DFT results

At the ωB97M(2)//PBE0-D3(BJ) level, the gas-phase reaction CH3C(CH2)CH3 → CH3CCH2 + CH3 (remark: not checked against measurements) shows a reaction enthalpy at 298 K of 421.8 kJ/mol.
According to ωB97M-V//PBE0-D3(BJ), the gas-phase reaction MoI3 → MoI2 + I (remark: not checked against measurements) has a reaction enthalpy at 298 K of 229.1 kJ/mol.